As vacancy with added NH near the interface of Al2O3 on As-terminated In0.5Ga0.5As(001), 1.1 Å below the upper Al2O3/As-terminated In0.5Ga0.5As(001) interface (interface 1), in the In0.5Ga0.5As; r²SCAN (remark: one site in one model; one charge is only metastable; includes a wider rearrangement of the stack; the same calculation in HSE06 missed its lab check); E(+1/0) − E_V, with E_V of In0.5Ga0.5As: 1.12 eV; E(+1/-1) − E_V, with E_V of In0.5Ga0.5As: 0.73 eV; E(0/-1) − E_V, with E_V of In0.5Ga0.5As: 0.35 eV
interstitial H in the near-interface region of a pseudomorphic In0.5Ga0.5As/InP(001) heterostructure, d = 3.1 Å from interface 1 into In0.5Ga0.5As, 1 As bond(s) for q = +1, 1 Ga bond(s) for q = -1; HISS (remark: one site in one model; a metastable level in HSE06; its depth differs with its charge; the same calculation in HSE06 missed its lab check); E(0/-1) − E_V, with E_V of In0.5Ga0.5As: 0.67 eV